Computed values

We ran GGA-PBEsol on layered hexagonal AlN kept flat, O substituting on 6.25% of the anion sites, with vacancies on 2.08% of the cation sites compensating (clamped to the wurtzite phase's (0001) plane at -3% biaxial strain, Al47N45O3 cell) (remark: not checked against measurements) and found that its energy relative to the wurtzite film is 610.9 meV per formula unit.